Computed values

formula & case & method & remark & energy change from the stoichiometric interface (relative to O2 and N2 at 0 K, uncorrected) [eV per O replaced] \\
\hline
(001)-oriented polar orthorhombic HfO$_{2}$ (space group Pca2_1) between short-circuited (110)-oriented tungsten electrodes & 8 cation planes thick, bcc W strained to fit the film, abrupt single-domain model, polarization counted from cubic fluorite, with 1/2 O removed and 1/2 N added for each outermost cation at its top interface, polarized away from the top interface & LDA on r²SCAN+rVV10 geometries & not checked against measurements; includes any change in the interface's reconstruction & 1.98 \\